DFT results

At the GGA-PBE level, InHfTaO6 in P-1 shows a density of 8.33 g/cm³, an energy above competing phases of 31 meV/atom and a cohesive energy of 6.64 eV/atom.
At the r²SCAN level, La3Ir2PtZn3 in P-62m shows a magnetic moment of 0.0 μB/atom.
According to PBE+U, La4CuMn3O12 in P-1 has a formation energy of -2.8 eV/atom.
According to HSE06, Sb2Si2O7 in Imm2 has a volume of 24 Å³/atom.
At the optB86b-vdW level, Cd(NH3)I2 in R3m shows a magnetic moment of 0.0 μB/atom.
According to r²SCAN+rVV10, Hf2Ta3C3Br in P-3m1 has a volume of 15 Å³/atom.
At the r²SCAN+U level, KAgNi2F6 in Fm-3m shows a density of 5.00 g/cm³ and an energy above competing phases of 15 meV/atom.
At the r²SCAN+U+rVV10 level, vanadium tetrafluoride in Fdd2 shows a density of 3.54 g/cm³ and an energy above competing phases of 40 meV/atom. Experiment gives VF4 (P21/m) a density of 3.15 g/cm³.